Relaxed structures from a DFT study of S on Ge's site in Ge (Fd-3m)

They can include metastable forms and reference structures, such as a clean host or a free molecule. Learned potentials proposed many of the starting structures, and made any amorphous part.

A periodic cell (Ge255S, charge +2), relaxed in HSE06:
256
Lattice="-11.372 11.372 11.372 11.372 -11.372 11.372 11.372 11.372 -11.372" pbc="T T T"
Ge 9.91 12.753 -9.91
Ge 7.106 7.106 -7.107
Ge 9.938 9.956 -7.113
Ge 7.112 12.781 -7.113
Ge 8.532 5.687 -5.689
Ge 14.216 5.682 -5.683
Ge 5.689 8.533 -5.69
Ge 11.378 8.535 -5.692
Ge 8.531 11.375 -5.68
Ge 5.691 14.221 -5.692
Ge 12.791 4.264 -4.265
Ge 4.268 7.111 -4.268
Ge 9.949 7.113 -4.27
Ge 7.106 9.95 -4.263
Ge 12.793 9.948 -4.258
Ge 4.269 12.792 -4.27
Ge 9.948 12.792 -4.254
Ge 7.105 15.636 -4.258
Ge 2.85 2.887 -2.85
Ge 5.699 5.696 -2.853
Ge 2.853 8.542 -2.853
Ge 8.534 2.845 -2.844
Ge 11.373 5.69 -2.847
Ge 17.052 5.683 -2.84
Ge 8.532 8.532 -2.844
Ge 5.689 11.375 -2.844
Ge 2.847 14.216 -2.847
Ge 2.84 19.895 -2.84
Ge 4.294 4.268 -1.424
Ge 9.953 4.266 -1.423
Ge 15.626 4.266 -1.423
Ge 1.424 7.137 -1.424
Ge 7.113 7.109 -1.421
Ge 12.791 7.108 -1.421
Ge 9.95 9.95 -1.419
Ge 4.266 9.956 -1.421
Ge 1.423 12.796 -1.423
Ge 7.107 12.793 -1.419
Ge 4.265 15.634 -1.421
Ge 1.423 18.469 -1.423
Ge 2.85 -0.008 0.044
Ge 8.534 -0.002 0.002
S 0 2.843 0
Ge 5.703 2.843 0
Ge 11.372 2.843 0
Ge 17.04 2.843 0
Ge 2.85 5.694 -0.044
Ge 8.534 5.687 -0.002
Ge 14.209 5.687 0.002
Ge 0 8.547 0
Ge 5.68 8.523 -0.006
Ge 11.372 8.529 0
Ge 2.844 11.377 -0.002
Ge 8.525 11.368 -0.001
Ge 0 14.215 0
Ge 5.686 14.215 0
Ge 2.844 17.052 0.002
Ge 0 19.883 0
Ge 7.113 -1.424 1.421
Ge 12.791 -1.422 1.422
Ge 18.485 -1.416 1.434
Ge 4.294 1.418 1.425
Ge 9.953 1.419 1.424
Ge 15.626 1.42 1.423
Ge 7.117 4.266 1.423
Ge 12.79 4.266 1.424
Ge 18.449 4.268 1.425
Ge -1.425 7.137 1.425
Ge 4.259 7.102 1.434
Ge 9.952 7.108 1.422
Ge 15.63 7.109 1.421
Ge 7.102 9.945 1.423
Ge 1.423 9.961 1.423
Ge -1.424 12.796 1.424
Ge 4.265 12.795 1.422
Ge 9.948 12.791 1.419
Ge 1.423 15.633 1.424
Ge -1.424 18.469 1.423
Ge 4.266 18.473 1.421
Ge 1.424 21.293 1.425
Ge 1.462 4.305 1.462
Ge 8.532 -2.846 2.845
Ge 14.216 -2.84 2.84
Ge 11.373 -0.004 2.847
Ge 17.052 0.003 2.841
Ge 8.534 2.841 2.845
Ge 14.209 2.845 2.845
Ge 5.691 5.683 2.84
Ge 11.371 5.69 2.847
Ge 2.84 8.535 2.841
Ge 8.527 8.526 2.84
Ge -0.002 11.377 2.845
Ge 5.682 11.37 2.84
Ge 11.37 11.37 2.838
Ge -2.848 14.216 2.847
Ge 2.847 14.214 2.847
Ge 8.527 14.213 2.838
Ge 0.001 17.052 2.845
Ge -2.841 19.895 2.84
Ge 0.043 -0.008 2.851
Ge 5.699 -0.011 2.854
Ge 2.85 2.799 2.851
Ge -2.851 2.887 2.851
Ge -0.044 5.694 2.851
Ge 17.044 5.696 2.854
Ge -2.854 8.542 2.854
Ge 2.853 19.887 2.854
Ge 7.106 -4.264 4.263
Ge 4.268 -1.425 4.269
Ge 9.949 -1.427 4.27
Ge 15.635 -1.422 4.265
Ge 1.424 1.418 4.294
Ge 7.113 1.422 4.267
Ge 12.791 1.421 4.265
Ge -1.425 4.267 4.294
Ge 4.259 4.277 4.26
Ge 9.952 4.264 4.265
Ge 15.63 4.264 4.267
Ge -4.269 7.111 4.268
Ge 1.433 7.102 4.259
Ge 7.108 7.108 4.266
Ge 12.794 7.113 4.27
Ge 9.951 9.948 4.259
Ge -1.421 9.956 4.267
Ge 4.265 9.952 4.266
Ge -4.27 12.792 4.27
Ge 1.421 12.795 4.265
Ge 7.105 12.794 4.259
Ge -1.422 15.634 4.265
Ge 4.269 15.637 4.27
Ge 1.421 18.473 4.267
Ge 5.689 -2.847 5.69
Ge 11.378 -2.849 5.692
Ge 2.853 -0.011 5.7
Ge 8.532 -0.002 5.689
Ge 14.216 0.004 5.683
Ge 0 2.843 5.704
Ge 5.68 2.837 5.68
Ge 11.372 2.843 5.686
Ge -2.854 5.696 5.7
Ge 2.84 5.683 5.692
Ge 8.527 5.682 5.683
Ge 14.211 5.688 5.689
Ge -5.69 8.533 5.69
Ge -0.007 8.523 5.68
Ge 5.682 8.525 5.683
Ge 11.365 8.535 5.692
Ge -2.845 11.375 5.689
Ge 2.839 11.37 5.683
Ge 8.518 11.361 5.673
Ge -5.692 14.221 5.692
Ge -0.001 14.215 5.686
Ge 5.691 14.208 5.692
Ge 7.112 -7.095 7.113
Ge 4.263 -4.264 7.107
Ge 9.938 -4.27 7.113
Ge 7.106 -1.42 7.107
Ge 12.793 -1.416 7.106
Ge 4.266 1.422 7.114
Ge 9.95 1.424 7.107
Ge 1.423 4.266 7.118
Ge 7.102 4.265 7.102
Ge 12.793 4.262 7.107
Ge -7.107 7.106 7.107
Ge -1.422 7.109 7.114
Ge 4.265 7.108 7.109
Ge 9.951 7.101 7.106
Ge -4.264 9.949 7.107
Ge 1.422 9.945 7.102
Ge 7.103 9.947 7.104
Ge -7.113 12.781 7.113
Ge -1.42 12.793 7.107
Ge 4.258 12.794 7.106
Ge 9.947 12.79 7.078
Ge -4.259 15.636 7.106
Ge 11.415 -5.678 8.522
Ge 2.844 -2.846 8.533
Ge 8.531 -2.837 8.532
Ge 0.001 -0.002 8.535
Ge 5.689 -0.002 8.533
Ge 11.374 0.005 8.528
Ge -2.845 2.845 8.535
Ge 2.844 2.841 8.535
Ge 8.525 2.842 8.525
Ge -5.69 5.687 8.533
Ge -0.002 5.687 8.535
Ge 5.682 5.682 8.528
Ge 11.37 5.68 8.528
Ge -2.845 8.532 8.533
Ge 2.839 8.526 8.528
Ge 8.518 8.515 8.519
Ge -5.681 11.375 8.532
Ge -0.002 11.368 8.525
Ge 5.672 11.361 8.519
Ge 11.328 11.364 8.522
Ge 2.837 14.213 8.528
Ge 8.521 14.171 8.522
Ge 9.91 -7.067 9.91
Ge 7.112 -4.27 9.938
Ge 4.269 -1.427 9.95
Ge 9.948 -1.411 9.949
Ge 9.948 4.262 9.949
Ge -4.27 7.113 9.95
Ge 9.947 9.921 9.948
Ge -7.113 9.956 9.939
Ge -9.911 12.753 9.911
Ge -4.254 12.792 9.949
Ge 1.418 12.791 9.949
Ge 7.077 12.79 9.947
Ge 1.423 1.419 9.954
Ge 7.107 1.423 9.951
Ge -1.424 4.266 9.954
Ge 4.265 4.264 9.953
Ge 1.421 7.108 9.953
Ge 7.105 7.101 9.951
Ge -1.42 9.95 9.951
Ge 4.258 9.948 9.951
Ge 8.521 11.364 11.328
Ge 8.521 -5.678 11.416
Ge 5.691 -2.849 11.378
Ge 2.847 -0.004 11.373
Ge 8.527 0.005 11.374
Ge 0 2.843 11.372
Ge 5.686 2.843 11.372
Ge -2.847 5.69 11.373
Ge 2.847 5.69 11.371
Ge 8.527 5.68 11.37
Ge -5.692 8.535 11.379
Ge 0 8.529 11.372
Ge 5.691 8.535 11.366
Ge 2.837 11.37 11.37
Ge 1.421 -1.422 12.792
Ge 7.105 -1.416 12.793
Ge 4.265 1.421 12.792
Ge -4.265 4.264 12.792
Ge 1.423 4.266 12.791
Ge 7.107 4.262 12.794
Ge -1.422 7.108 12.792
Ge 4.27 7.113 12.795
Ge 2.839 -2.84 14.217
Ge 5.682 0.003 14.217
Ge 2.844 2.845 14.21
Ge -5.683 5.682 14.217
Ge 0.001 5.687 14.21
Ge 5.689 5.687 14.212
Ge 4.265 -1.422 15.635
Ge 1.423 1.42 15.626
Ge -1.424 4.266 15.626
Ge 4.266 4.264 15.631
Ge 1.421 7.109 15.631
Ge 0 2.843 17.041
Ge 2.853 5.696 17.045
Ge 2.84 0.003 17.053
Ge -2.841 5.683 17.052
Ge 1.433 -1.416 18.485
Ge 1.424 4.268 18.45

A periodic cell (Ge255S, charge +1, net moment 1 μB), relaxed in HSE06:
256
Lattice="-11.372 11.372 11.372 11.372 -11.372 11.372 11.372 11.372 -11.372" pbc="T T T"
Ge 9.906 12.749 -9.906
Ge 14.221 8.52 -8.522
Ge 7.107 7.106 -7.107
Ge 12.793 7.103 -7.105
Ge 9.943 9.952 -7.109
Ge 7.109 12.786 -7.109
Ge 8.531 5.687 -5.687
Ge 14.216 5.683 -5.684
Ge 5.688 8.531 -5.688
Ge 11.376 8.531 -5.688
Ge 8.53 11.374 -5.683
Ge 5.687 14.219 -5.688
Ge 7.111 4.264 -4.266
Ge 12.792 4.264 -4.264
Ge 4.266 7.11 -4.267
Ge 9.95 7.11 -4.267
Ge 12.793 9.948 -4.26
Ge 7.107 9.95 -4.263
Ge 4.266 12.794 -4.266
Ge 9.948 12.791 -4.257
Ge 7.105 15.636 -4.26
Ge 8.532 2.844 -2.844
Ge 2.85 2.871 -2.85
Ge 5.694 5.692 -2.849
Ge 11.372 5.687 -2.844
Ge 17.055 5.684 -2.841
Ge 2.849 8.538 -2.849
Ge 8.531 8.53 -2.844
Ge 5.687 11.374 -2.844
Ge 2.844 14.215 -2.844
Ge 2.84 19.898 -2.841
Ge 12.791 1.421 -1.422
Ge 4.283 4.266 -1.423
Ge 9.952 4.265 -1.422
Ge 15.629 4.266 -1.423
Ge 1.423 7.127 -1.423
Ge 7.111 7.109 -1.421
Ge 12.792 7.107 -1.421
Ge 9.95 9.95 -1.42
Ge 4.266 9.954 -1.421
Ge 1.422 12.795 -1.422
Ge 7.107 12.793 -1.42
Ge 4.264 15.635 -1.421
Ge 1.423 18.472 -1.423
Ge 2.85 -0.008 0.028
Ge 8.532 -0.001 0.002
S -0.001 2.843 0.001
Ge 5.698 2.843 0
Ge 11.371 2.843 0
Ge 17.045 2.843 0
Ge 2.85 5.693 -0.028
Ge 8.532 5.687 -0.001
Ge 14.211 5.687 0.002
Ge -0.001 8.541 0
Ge 5.684 8.527 -0.004
Ge 11.371 8.529 0
Ge 2.844 11.375 -0.001
Ge 8.527 11.37 0
Ge 0 14.215 0
Ge 5.686 14.215 0
Ge 2.843 17.054 0.002
Ge -0.001 19.888 0
Ge 7.111 -1.424 1.422
Ge 12.792 -1.422 1.422
Ge 18.481 -1.42 1.429
Ge 4.283 1.42 1.423
Ge 9.952 1.421 1.422
Ge 15.629 1.42 1.423
Ge 7.114 4.266 1.424
Ge 12.791 4.265 1.422
Ge 18.459 4.266 1.423
Ge -1.424 7.127 1.423
Ge 4.262 7.105 1.429
Ge 9.951 7.108 1.422
Ge 15.632 7.109 1.422
Ge 7.105 9.948 1.422
Ge 1.423 9.957 1.423
Ge -1.422 12.795 1.422
Ge 4.264 12.795 1.422
Ge 1.421 15.634 1.422
Ge -1.424 18.472 1.424
Ge 4.266 18.475 1.422
Ge 1.423 21.303 1.423
Ge 1.465 4.309 1.467
Ge 8.531 -2.845 2.845
Ge 14.216 -2.842 2.841
Ge 11.372 -0.002 2.845
Ge 17.055 0.002 2.841
Ge 8.532 2.841 2.844
Ge 14.211 2.844 2.844
Ge 5.688 5.684 2.841
Ge 11.371 5.687 2.845
Ge 2.841 8.531 2.841
Ge 8.527 8.527 2.841
Ge -0.002 11.375 2.844
Ge 5.684 11.37 2.841
Ge 11.37 11.371 2.84
Ge -2.845 14.215 2.845
Ge 2.844 14.214 2.845
Ge 8.527 14.213 2.84
Ge 0.001 17.054 2.845
Ge -2.842 19.898 2.841
Ge 0.028 -0.008 2.851
Ge 5.694 -0.007 2.85
Ge 2.85 2.815 2.851
Ge -2.851 2.871 2.851
Ge -0.029 5.694 2.851
Ge 17.048 5.692 2.85
Ge -2.85 8.537 2.85
Ge 7.107 -4.265 4.264
Ge 12.793 -4.263 4.261
Ge 4.266 -1.424 4.267
Ge 9.95 -1.424 4.267
Ge 15.635 -1.422 4.265
Ge 1.423 1.42 4.284
Ge 7.111 1.421 4.267
Ge 12.792 1.421 4.265
Ge -1.424 4.266 4.284
Ge 4.262 4.271 4.263
Ge 9.951 4.264 4.265
Ge 15.632 4.264 4.267
Ge -4.267 7.109 4.267
Ge 1.428 7.105 4.263
Ge 7.108 7.107 4.265
Ge 12.793 7.109 4.267
Ge 9.95 9.948 4.261
Ge -1.422 9.954 4.267
Ge 4.264 9.951 4.265
Ge -4.267 12.793 4.267
Ge 1.421 12.794 4.265
Ge 7.105 12.793 4.261
Ge -1.422 15.635 4.265
Ge 4.266 15.636 4.267
Ge 14.221 -5.68 5.678
Ge 5.688 -2.846 5.689
Ge 11.376 -2.845 5.688
Ge 2.849 -0.007 5.695
Ge 8.531 -0.001 5.688
Ge 14.216 0.002 5.685
Ge -0.001 2.843 5.699
Ge 5.684 2.839 5.685
Ge 11.371 2.843 5.686
Ge -2.85 5.692 5.695
Ge 2.84 5.684 5.689
Ge 8.527 5.683 5.685
Ge 14.212 5.687 5.688
Ge -5.689 8.531 5.689
Ge -0.005 8.527 5.685
Ge 5.683 8.526 5.684
Ge 11.367 8.53 5.688
Ge -2.845 11.374 5.688
Ge 2.84 11.37 5.685
Ge 8.522 11.365 5.678
Ge -5.688 14.219 5.688
Ge -0.001 14.215 5.686
Ge 5.687 14.21 5.688
Ge 7.109 -7.101 7.11
Ge 4.263 -4.265 7.108
Ge 9.943 -4.267 7.11
Ge 7.107 -1.421 7.108
Ge 12.793 -1.418 7.106
Ge 4.266 1.421 7.112
Ge 9.95 1.423 7.108
Ge 1.423 4.266 7.115
Ge 7.105 4.264 7.106
Ge 12.793 4.263 7.108
Ge -7.108 7.107 7.108
Ge -1.422 7.109 7.112
Ge 4.264 7.107 7.109
Ge 9.95 7.103 7.106
Ge 1.421 9.948 7.106
Ge 7.105 9.948 7.106
Ge -4.264 9.95 7.108
Ge -7.11 12.786 7.11
Ge -1.421 12.793 7.108
Ge 4.26 12.793 7.106
Ge 9.949 12.792 7.089
Ge 11.4 -5.679 8.522
Ge 2.844 -2.845 8.532
Ge 8.53 -2.841 8.531
Ge 0.001 -0.001 8.533
Ge 5.687 -0.002 8.532
Ge 11.373 0.003 8.528
Ge -2.845 2.844 8.533
Ge 2.844 2.841 8.533
Ge 8.527 2.842 8.528
Ge -5.688 5.687 8.532
Ge -0.002 5.687 8.533
Ge 5.684 5.683 8.528
Ge 11.37 5.682 8.528
Ge -2.845 8.53 8.532
Ge 2.84 8.527 8.528
Ge 8.522 8.52 8.523
Ge -5.684 11.374 8.531
Ge -0.001 11.37 8.528
Ge 5.676 11.365 8.523
Ge 11.344 11.364 8.522
Ge 2.839 14.213 8.528
Ge 8.521 14.187 8.522
Ge 9.905 -7.063 9.907
Ge 7.109 -4.267 9.944
Ge 9.948 -1.415 9.949
Ge 9.949 9.931 9.949
Ge -7.11 9.952 9.944
Ge -9.907 12.748 9.907
Ge -4.258 12.792 9.949
Ge 7.087 12.792 9.949
Ge 4.266 -1.424 9.951
Ge 1.421 1.421 9.953
Ge 7.107 1.422 9.951
Ge -1.422 4.265 9.953
Ge 4.264 4.264 9.952
Ge 9.949 4.263 9.95
Ge -4.267 7.109 9.951
Ge 1.421 7.107 9.952
Ge 7.105 7.103 9.951
Ge -1.421 9.95 9.951
Ge 4.26 9.948 9.951
Ge 8.521 11.364 11.344
Ge 8.52 -5.678 11.4
Ge 5.687 -2.845 11.377
Ge 2.844 -0.002 11.373
Ge 8.527 0.003 11.374
Ge 0 2.843 11.372
Ge 5.685 2.843 11.372
Ge -2.845 5.687 11.373
Ge 2.844 5.687 11.372
Ge 8.527 5.682 11.371
Ge -5.688 8.53 11.377
Ge -0.001 8.529 11.372
Ge 5.688 8.531 11.368
Ge 2.839 11.371 11.371
Ge 1.421 -1.422 12.793
Ge 7.105 -1.418 12.794
Ge -1.422 1.421 12.792
Ge 4.264 1.421 12.793
Ge -4.265 4.264 12.793
Ge 1.422 4.265 12.792
Ge 7.107 4.263 12.794
Ge -1.422 7.108 12.793
Ge 4.266 7.11 12.794
Ge 2.84 -2.842 14.217
Ge 5.684 0.002 14.217
Ge 2.844 2.844 14.212
Ge -5.685 5.683 14.217
Ge 0.001 5.687 14.212
Ge 5.687 5.687 14.213
Ge 4.264 -1.422 15.636
Ge 1.423 1.42 15.63
Ge -1.424 4.266 15.63
Ge 4.266 4.264 15.633
Ge 0 2.843 17.046
Ge 2.841 0.002 17.056
Ge -2.842 5.684 17.056
Ge 1.428 -1.42 18.482
Ge 1.423 4.266 18.461

A periodic cell (Ge255S), relaxed in r2SCAN:
256
Lattice="-11.352 11.352 11.352 11.352 -11.352 11.352 11.352 11.352 -11.352" pbc="T T T"
Ge 9.842 12.778 -9.842
Ge 8.442 14.217 -8.442
Ge 7.097 7.101 -7.097
Ge 12.773 7.105 -7.106
Ge 9.933 9.959 -7.124
Ge 7.049 12.768 -7.049
Ge 8.515 5.679 -5.679
Ge 14.188 5.682 -5.681
Ge 5.676 8.515 -5.676
Ge 11.353 8.531 -5.693
Ge 8.512 11.355 -5.675
Ge 5.647 14.199 -5.647
Ge 12.771 4.263 -4.26
Ge 4.258 7.09 -4.259
Ge 9.931 7.107 -4.269
Ge 7.096 9.93 -4.256
Ge 9.931 12.771 -4.253
Ge 4.258 18.442 -4.258
Ge 4.24 12.77 -4.24
Ge 7.089 15.61 -4.245
Ge 8.51 2.841 -2.838
Ge 14.188 2.841 -2.84
Ge 5.669 5.666 -2.839
Ge 11.35 5.684 -2.845
Ge 2.843 8.518 -2.843
Ge 8.51 8.511 -2.836
Ge 5.677 11.353 -2.837
Ge 2.829 14.195 -2.829
Ge 4.243 4.206 -1.466
Ge 12.77 1.425 -1.415
Ge 18.431 1.423 -1.418
Ge 9.931 4.261 -1.424
Ge 15.605 4.262 -1.422
Ge 1.417 7.113 -1.417
Ge 7.087 7.087 -1.421
Ge 12.767 7.098 -1.421
Ge 4.257 9.934 -1.418
Ge 9.929 9.932 -1.419
Ge 1.415 12.774 -1.415
Ge 7.094 12.771 -1.416
Ge 4.255 15.612 -1.415
Ge 1.423 18.454 -1.424
Ge 1.264 1.575 -1.265
Ge 2.83 5.646 -0.054
Ge 8.51 0.002 0.001
Ge 14.188 0 0
Ge 5.668 2.836 -0.005
Ge 11.348 2.84 -0.001
Ge 17.018 2.845 0.005
Ge 8.512 5.676 -0.002
Ge 14.185 5.678 -0.002
Ge -0.005 8.526 0.005
Ge 5.661 8.5 -0.001
Ge 11.35 8.516 0
Ge 8.508 11.347 0.001
Ge 2.84 11.356 0
Ge 0.001 14.196 -0.001
Ge 5.676 14.193 0.002
Ge 2.838 17.034 0.001
Ge 0.004 19.876 -0.005
S -0.603 3.443 0.603
Ge 12.771 -1.42 1.422
Ge 18.476 -1.393 1.419
Ge 4.243 1.374 1.365
Ge 9.931 1.416 1.421
Ge 15.605 1.419 1.421
Ge 7.092 4.251 1.411
Ge 12.769 4.255 1.415
Ge 18.421 4.272 1.431
Ge -1.431 7.123 1.431
Ge 4.233 7.069 1.419
Ge 9.931 7.094 1.417
Ge 15.596 7.103 1.418
Ge 1.422 9.939 1.421
Ge 7.085 9.924 1.42
Ge -1.415 12.775 1.415
Ge 4.26 12.774 1.422
Ge 9.931 12.768 1.421
Ge 1.424 15.613 1.421
Ge -1.411 18.452 1.411
Ge 1.414 4.35 1.51
Ge 8.515 -2.839 2.839
Ge 14.188 -2.841 2.842
Ge 0.054 0.01 2.805
Ge 5.669 0.002 2.825
Ge 11.35 -0.005 2.843
Ge 17.027 0.003 2.839
Ge 2.83 2.787 2.805
Ge 8.511 2.839 2.835
Ge 14.185 2.838 2.838
Ge 5.676 5.671 2.83
Ge 11.351 5.672 2.831
Ge 17.008 5.689 2.849
Ge -2.849 8.536 2.849
Ge 2.837 8.517 2.839
Ge 8.513 8.513 2.837
Ge 14.183 8.517 2.838
Ge 0.002 11.359 2.838
Ge 5.681 11.357 2.842
Ge -2.832 14.193 2.832
Ge 2.845 14.194 2.843
Ge 0.001 17.033 2.835
Ge -2.831 19.868 2.83
Ge -0.025 5.75 2.909
Ge 4.258 -1.418 4.25
Ge 7.087 1.419 4.246
Ge 4.233 4.26 4.228
Ge 12.766 7.089 4.249
Ge -4.249 12.778 4.249
Ge 7.097 -4.257 4.261
Ge 12.773 -4.265 4.264
Ge 9.931 -1.428 4.266
Ge 15.608 -1.422 4.255
Ge 1.417 1.423 4.273
Ge 12.767 1.419 4.258
Ge -1.432 4.272 4.283
Ge 9.931 4.257 4.253
Ge 15.596 4.258 4.263
Ge -4.262 7.102 4.262
Ge 1.424 7.143 4.302
Ge 7.091 7.095 4.255
Ge -1.418 9.948 4.263
Ge 4.262 9.936 4.255
Ge 9.934 9.929 4.257
Ge 1.421 12.777 4.258
Ge 7.105 12.771 4.264
Ge -1.417 15.613 4.253
Ge 4.268 15.613 4.266
Ge 11.353 -2.852 5.691
Ge 5.675 -2.835 5.674
Ge 2.843 -0.003 5.678
Ge 8.51 0.005 5.671
Ge 14.189 0.001 5.674
Ge -0.005 2.846 5.686
Ge 5.661 2.839 5.659
Ge 11.35 2.841 5.676
Ge -2.849 5.689 5.696
Ge 2.837 5.68 5.677
Ge 8.513 5.677 5.673
Ge 14.183 5.679 5.677
Ge -5.679 8.519 5.679
Ge -0.007 8.545 5.705
Ge 5.678 8.517 5.676
Ge 11.358 8.506 5.666
Ge -2.838 11.361 5.677
Ge 2.839 11.355 5.674
Ge 8.526 11.354 5.683
Ge -5.667 14.186 5.666
Ge -0.001 14.194 5.676
Ge 5.692 14.191 5.691
Ge 7.124 -7.092 7.119
Ge 4.256 -4.256 7.09
Ge 9.933 -4.283 7.119
Ge 1.418 -1.417 7.093
Ge 7.096 -1.416 7.09
Ge 12.77 -1.418 7.095
Ge 4.257 1.422 7.093
Ge 9.929 1.422 7.092
Ge 1.422 4.262 7.099
Ge 7.085 4.261 7.083
Ge 12.766 4.26 7.097
Ge -1.418 7.103 7.107
Ge 4.262 7.096 7.096
Ge 9.934 7.098 7.089
Ge -4.25 9.934 7.094
Ge 7.102 9.934 7.094
Ge 12.775 9.921 7.08
Ge 1.423 9.952 7.112
Ge -7.081 12.769 7.081
Ge -1.42 12.778 7.097
Ge 4.258 12.774 7.095
Ge -4.258 15.61 7.089
Ge 5.675 -5.672 8.515
Ge 11.405 -5.706 8.522
Ge 2.837 -2.837 8.513
Ge 8.512 -2.835 8.515
Ge 0 0 8.516
Ge 5.677 0.003 8.513
Ge 11.351 0.004 8.512
Ge -2.838 2.838 8.518
Ge 2.84 2.841 8.516
Ge 8.508 2.842 8.507
Ge -5.677 5.679 8.52
Ge 0.002 5.678 8.518
Ge 5.681 5.682 8.516
Ge 11.351 5.682 8.514
Ge -8.505 8.514 8.504
Ge -2.839 8.517 8.52
Ge 2.839 8.515 8.515
Ge 8.526 8.523 8.513
Ge -5.674 11.345 8.504
Ge 5.674 11.349 8.508
Ge -0.003 11.363 8.523
Ge -8.541 14.077 8.541
Ge 8.547 14.139 8.522
Ge 9.842 -7.002 9.937
Ge 7.049 -4.209 9.928
Ge 4.24 -1.4 9.929
Ge 9.93 -1.413 9.93
Ge 1.415 1.425 9.934
Ge 7.094 1.425 9.931
Ge -1.415 4.255 9.935
Ge 4.26 4.263 9.933
Ge 9.931 4.261 9.928
Ge -4.249 7.089 9.938
Ge 1.421 7.098 9.936
Ge 7.105 7.105 9.931
Ge -7.081 9.921 9.928
Ge -1.42 9.937 9.937
Ge 4.258 9.935 9.934
Ge 9.986 9.949 9.886
Ge -4.262 12.769 9.928
Ge -8.541 11.381 11.236
Ge 8.514 0.007 11.35
Ge -5.666 8.506 11.346
Ge 8.547 11.362 11.298
Ge 8.443 -5.603 11.377
Ge 5.647 -2.807 11.359
Ge 2.829 0.011 11.355
Ge 0.001 2.839 11.355
Ge 5.676 2.842 11.352
Ge -2.832 5.672 11.352
Ge 2.845 5.684 11.353
Ge 8.516 5.681 11.35
Ge -0.001 8.516 11.354
Ge 5.692 8.531 11.351
Ge -9.886 9.949 12.717
Ge 1.414 -1.415 12.771
Ge 7.089 -1.404 12.77
Ge 4.255 1.426 12.772
Ge -4.254 4.257 12.773
Ge 1.424 4.261 12.773
Ge 7.098 4.261 12.769
Ge -7.089 7.098 12.77
Ge -1.417 7.094 12.773
Ge 4.268 7.107 12.772
Ge -4.258 9.929 12.77
Ge -0.001 0.002 14.193
Ge 5.675 0.009 14.19
Ge -2.836 2.839 14.192
Ge 2.838 2.841 14.194
Ge -5.673 5.677 14.191
Ge 0.001 5.676 14.192
Ge 5.679 5.679 14.189
Ge -8.514 8.523 14.177
Ge 4.258 -1.418 15.602
Ge 1.423 1.417 15.614
Ge -1.411 4.251 15.611
Ge 4.263 4.258 15.609
Ge 2.847 -0.007 17.025
Ge 0.004 2.836 17.035
Ge -2.831 5.671 17.028
Ge 2.839 5.666 17.035
Ge -1.365 1.374 18.46
Ge 1.466 4.206 18.46
Ge 0.115 0.029 19.892
